Computed values

## orthorhombic Cu3Ta13 [Amm2]
PET-MAD-S 1.6 (machine-learned potential) results
bulk modulus B_0: 168 GPa